First-principles data

Q: What does HSE06 with spin-orbit coupling give for wurtzite MgTe in P63mc?
A: The HSE06 spin splitting at the conduction band minimum is 0.000 meV, the CBM k-linear spin-splitting strength (HSE06+SOC) is 0.02 eV Å, the Rashba contribution to the spin texture at the conduction band edge (HSE06) is 0.00 %, the HSE06 VBM valley splitting is 0.000 meV and the direct–fundamental bandgap difference ΔEg in HSE06 with SOC is 0.00 eV.

Task: estimate the HSE06 with spin-orbit coupling result for Ti4Zr4Pb7CaO24 in Fmm2.
Answer: HSE06 spin splitting at the conduction band minimum 22 meV, CBM k-linear spin-splitting strength (HSE06+SOC) 0.47 eV Å, Rashba contribution to the spin texture at the conduction band edge (HSE06) 91 %, fraction of the CBM spin texture along a single axis (HSE06) 79 %, overall weight of one spin axis in the CB-edge spin texture with the HSE06 hybrid functional 79 % and HSE06 VBM valley splitting 0.000 meV